Calculated properties

| Compound | Method | log10 k_b (s⁻¹ per site, unit coverages) at 300 °C | log10 of the probability of reaction per surface impingement from the gas at 300 °C |
|---|---|---|---|
| CH₃CH₂CH₃* → CH₃CH₂CH₂* + H* on Mo(321) | harmonic transition-state theory on RPBE//rev-vdW-DF2 | 0.6 | -10.1 |